Calculations on Ni4Pt2Pd2Co [Imm2, No. 44] with r²SCAN+rVV10 yield an electronic density of states near the Fermi level (within about 0.4 eV) of 0.945 states/eV per atom, a spin polarisation in the vicinity of the Fermi level of -63.88 % and a largest local magnetic moment (spin contribution) of 2.204 Bohr magnetons.
Calculations on Au4Y3Si4 [Immm, No. 71] with AM05 yield an electronic density of states near the Fermi level (within about 0.4 eV) of 0.373 states/eV per atom.
With r2SCAN, we obtain for ScNiAl5 [P4/mmm] an electronic density of states near the Fermi level (within about 0.4 eV) of 0.287 states/eV per atom.
With r2SCAN, we obtain for a neutral Y vacancy (site 1 of 3) in Y5PdAl4 [P4/mmm] (40-atom cell) an electronic density of states near the Fermi level (within about 0.4 eV) of 0.521 states/eV per atom.
Calculations on a neutral N interstitial in In4Ca9N [P-1, No. 2] (28-atom cell) with HSE06 yield an electronic density of states near the Fermi level (within about 0.4 eV) of 0.478 states/eV per atom.
Calculations on Al4ZnAg3Ba2 [P-4m2, No. 115] with rev-vdW-DF2 yield an electronic density of states near the Fermi level (within about 0.4 eV) of 0.617 states/eV per atom.
Calculations on a neutral La monovacancy in Ag2Pd4La [I4/mmm, No. 139] (28-atom cell) with AM05 (remark: doubtful: the average over energy may be far from the value at the Fermi level itself, and can even change the other way) yield an electronic density of states near the Fermi level (within about 0.4 eV) of 0.549 states/eV per atom.
Calculations on SnCuNi2 [Pmmm, No. 47] with r²SCAN+rVV10 yield an electronic density of states near the Fermi level (within about 0.4 eV) of 0.542 states/eV per atom.
Calculations on a neutral Pd vacancy (12-fold site) in CaYPd5Si2 [P4/mmm] (36-atom cell) with PBEsol yield an electronic density of states near the Fermi level (within about 0.4 eV) of 0.469 states/eV per atom.
Calculations on Co at the Pt position (next to 4 Cu and 8 Pt) in CuPt6W [P4/mmm, No. 123] (1 in 24) with HSE06 yield an electronic density of states near the Fermi level (within about 0.4 eV) of 0.375 states/eV per atom, a spin polarisation in the vicinity of the Fermi level of -6.29 %, a net spin magnetisation per cell of 3.124 Bohr magnetons and a largest local magnetic moment (spin contribution) of 2.568 Bohr magnetons.
Calculations on Rh4ZrSc5 [P4/mmm, No. 123] with PBEsol yield an electronic density of states near the Fermi level (within about 0.4 eV) of 0.670 states/eV per atom.
Calculations on a neutral Cr vacancy in CrPt6Sb [P4/mmm] (32-atom cell) with r2SCAN yield an electronic density of states near the Fermi level (within about 0.4 eV) of 0.815 states/eV per atom, a spin polarisation in the vicinity of the Fermi level of 35.55 %, a net spin magnetisation per cell of 11.42 Bohr magnetons and a largest local magnetic moment (spin contribution) of 3.341 Bohr magnetons.
Calculations on Se at the Te position (site 4 of 5) in Sc2Ge2Te5 [R3m, No. 160] (1 in 20) with LDA yield an electronic density of states near the Fermi level (within about 0.4 eV) of 0.222 states/eV per atom.
With r2SCAN, we obtain for Sc8PTe3S3 [R-3m, No. 166] an electronic density of states near the Fermi level (within about 0.4 eV) of 0.484 states/eV per atom.
With PBEsol, we obtain for a neutral Ru monovacancy (site 1 of 2) in AuRu2Y5 [Fmmm, No. 69] (32-atom cell) an electronic density of states near the Fermi level (within about 0.4 eV) of 0.868 states/eV per atom.
Calculations on Y8Si5As [I-4, No. 82] with r²SCAN+SOC yield an electronic density of states near the Fermi level (within about 0.4 eV) of 0.580 states/eV per atom.